{"compound": "Th₄AlSn", "space_group": "I422", "method": "r2SCAN meta-GGA", "mean atomic volume [A^3/atom]": 29.9}
{"compound": "ScMgPt₂", "space_group": "Fm3̄m", "method": "DFT (PBEsol)", "density [g cm⁻³]": 11.65, "DOS at the Fermi level [per eV per atom]": 0.51}
{"compound": "RbAg₂TaSe₄", "space_group": "Ama2", "method": "r²SCAN+rVV10", "density [g cm⁻³]": 5.58, "decomposition energy ΔEd (compound minus competing phases) [meV atom⁻¹]": 4, "cohesive energy [eV/atom]": 4.05}
{"compound": "KBaAu4", "space_group": "P6/mmm", "method": "r2SCAN meta-GGA", "mean atomic volume [A^3/atom]": 28.1}
{"compound": "indium titanate", "space_group": "C2/m", "measured": "In2TiO5 (Pnma): density 6.25 g/cm³ (measured density)", "method": "optB86b-vdW", "density [g cm⁻³]": 5.50}
{"compound": "Li₆Nd(BO₃)₃", "space_group": "P2₁/c", "method": "r2SCAN meta-GGA", "αV/3 at 300 K (r2SCAN, full QHA) [10⁻⁶/K]": 17.0, "proportion of the positive part of the thermal expansion coefficient α at 300 K cancelled by phonons with Grüneisen parameter γ < 0, from the r2SCAN functional [%]": 0.0}
{"compound": "mercuric oxide", "space_group": "C2/c", "method": "r²SCAN+rVV10", "magnetic moment [Bohr magnetons per atom]": 0.00}
{"compound": "CaAg₂", "space_group": "Imma", "method": "r2SCAN meta-GGA", "phonon-limited resistivity at 300 K along the most conductive direction (r2SCAN) [μΩ·cm]": 5.81}
{"compound": "Lu₂Cr₄GaAl", "space_group": "R3̄m", "method": "HSE06 hybrid DFT", "calculated energy band gap [eV]": 0.96}
{"compound": "Ir4GeP", "space_group": "P4/mmm", "method": "r2SCAN meta-GGA", "energy width of the hyperbolic regime [eV]": 0.00, "C* value in CIELAB colour space": 14, "perceptual lightness L*": 71, "a*": 13, "b* value": -3, "plasma energy (minimum over polarisation directions) [eV]": 7.79}
{"compound": "K₂PdSe₂", "space_group": "Immm", "method": "HSE06 hybrid DFT", "calculated smallest valence-to-conduction band separation at the same k-point [eV]": 2.34}
{"compound": "ordered Cs₁.₅Na₀.₅Te", "space_group": "Cmcm", "method": "r2SCAN meta-GGA", "calculated smallest valence-to-conduction band separation at the same k-point [eV]": 2.08}